| Formula | System | Functional | Result |
|---|---|---|---|
| transition state 3 for aqueous-phase rupture of the Si–N bond by HF in a SiF3-NHSi(NH2)3 cluster representing silicon nitride | 3 further explicit waters, etchant at 1 mol/L, associative path; at this point: 2 H transfers | B3LYP-D4/C-PCM | Si–N_LG distance (LG: leaving group) 1.903 Å; magnitude of the imaginary frequency ν‡ 1085 1/cm |
| third intermediate in the aqueous cleavage of the Si-N bond of Si(NHSiH3)2(NH2)-NHSiH3 (a cluster model of silicon nitride) by HF with HCl | 3 further explicit waters, etchant at 1 mol/L, its parts already together, associative path; at this point: adduct | B3LYP-D4/C-PCM | Si–N_LG distance (LG: leaving group) 1.860 Å; new-bond length d(Si–F) 1.731 Å; angle θ between the newly formed bond and the bond to the leaving group (LG) 89 ° |